Rb3Ce2HoS6 (C2/m) by r2SCAN+rVV10 shifted to the HSE06 gap (remark: 4f levels left out) → direct absorption onset at α = 1 μm⁻¹ 3.02 eV, calculated excess of the optical onset over the energy gap 0.08 eV, direct absorption onset at α = 10 μm⁻¹ 5.42 eV, α at 589 nm (direct transitions only) 0.00 per μm, limiting efficiency of a 0.5-micrometre-thick solar cell based on the direct absorption spectrum 3.7 %
Ag2Ta2O7 (Fd-3m) by DFT-r2SCAN → reflectivity for light of wavelength 450 nm 12 %, reflectivity for light of wavelength 550 nm 9 %, reflectivity for light of wavelength 633 nm 8 %, reflectivity for light of wavelength 650 nm 13 %
BaSr2Ga2Sn2 intermetallic (Immm, orthorhombic) by DFT-r2SCAN → L* 73, CIELAB a* -3, b* (CIELAB color) -1, CIELAB chroma C* 3
potassium sodium neptunium oxide (K2NaNpO4) (P2/m, monoclinic) by r2SCAN+U → saturation magnetization 0.18 T
ZnNiAs2O7 (P21/c, monoclinic) by r2SCAN+U → rate of change of the band gap with pressure 21.7 meV/GPa, calculated bandgap volume deformation potential α_V -2.35 eV, calculated logarithmic volume derivative of the minimum direct bandgap -3.00 eV, logarithmic derivative of the magnetic moment with respect to volume 0.01, bulk modulus B 108 GPa
MgTeO3·6H2O (R3, rhombohedral) by r2SCAN+rVV10 → electron occupation of the 1s subshell per hydrogen atom 0.4, DOS-weighted average of E − E_VBM over occupied H 1s states -6.68 eV, electron occupation of the 5s subshell per tellurium atom 1.3, DOS-weighted average of E − E_VBM over occupied Te 5s states -7.47 eV, electron occupation of the 5p subshell per tellurium atom 2.0, DOS-weighted average of E − E_VBM over occupied Te 5p states -3.36 eV
barium platinum gallium silicide (BaPt2GaSi) (P4/nmm, tetragonal) by DFT-r2SCAN → single-crystal elastic constant C11 140 GPa, single-crystal elastic constant C12 85.3 GPa, single-crystal elastic constant C13 87.7 GPa, single-crystal elastic constant C33 115 GPa, single-crystal elastic constant C44 42.2 GPa, single-crystal elastic constant C66 1.7 GPa
silver gallium sulfide (AgGaS2) (Pmn21, orthorhombic) by DFT-r2SCAN → E(VB) − E(VB−1) 0.74 eV
Ti2NbCo (P4/mmm) by DFT-r2SCAN → formation enthalpy -0.16 eV per atom
C12H12BN8Tl (P-1, triclinic) by r2SCAN+rVV10 → average atomic basin volume of thallium from Bader analysis 31.9 Å3, average atomic basin volume of boron from Bader analysis 1.4 Å3, average atomic basin volume of carbon from Bader analysis 10.2 Å3, average atomic basin volume of nitrogen from Bader analysis 13.8 Å3, average atomic basin volume of hydrogen from Bader analysis 6.2 Å3
ZrNbCo (Fmmm) by DFT-r2SCAN → N(E_F) 0.93 per eV per atom
NaFe3O5 (Pnnm) by r2SCAN+U → bulk modulus 133 GPa